r2SCAN gives an O atom (bonded to 2 In and 1 Ga; 3.53 Å from the defect) at an O vacancy holding two H (charge +2; as one H on metal and a hydroxyl; the missing O was bonded to 4 In; nearest metals In at 2.0 Å, In at 2.2 Å, In at 2.3 Å, In at 2.5 Å and Ga at 3.5 Å) in amorphous In-Ga-Zn oxide (In:Ga:Zn = 3:1:2) (remark: not checked against measurements; a learned potential made the glass; includes a lasting rearrangement of the glass; without the cell's charged background, about 0.2 eV higher per unit of positive charge; with the core hole its sign may differ) an initial-state O 1s core-level shift (CLS) from the mean O binding energy in the defect-free film of -0.29 eV and an O 1s binding energy shift in the initial-state approximation, relative to the same atom without the defect of 0.08 eV.

HSE06 predicts that Rh on Si's site in diamond cubic Si (Fd-3m) (charge +1) (remark: from a small supercell, whose images affect the defect strongly) has a Rh-Si bond length (4 nearest Si atoms) of 2.33 Å and a force constant k of the Rh–Si stretch (4 nearest Si atoms) of 8.0 eV/Å².

DD-r²SCAN predicts that the nitrogen–magnesium complex (N_O–Mg_Hf) in ferroelectric orthorhombic hafnia (most stable configuration of each charge state) (remark: the supercell may bias an open shell's anisotropy; not checked against measurements) has a lowest principal value of the defect elastic dipole, q = +2, Fermi energy at the valence-band maximum (expansion positive) of -3.1 eV, an intermediate principal double-force moment of the defect (elastic dipole, positive = expansive), charge +2, Fermi level at the top of the valence band of 4.3 eV and a maximum eigenvalue of the elastic dipole tensor Pij for q = +2 and EF = E_VBM (positive = expansive) of 12.3 eV.

rev-vdW-DF2 gives CH3C(CH2)(CH3)N* → CH3C(CH3)N* + CH2* on Si-terminated Mo3Si(110) a breaking C–C bond length in the transition state of 2.07 Å, a TS imaginary mode frequency with a frozen slab (absolute value) of 264 cm⁻¹, a net Bader charge on the adsorbate in the activated complex of -1.79 e and a zero-point energy correction to the forward activation energy of -0.06 eV.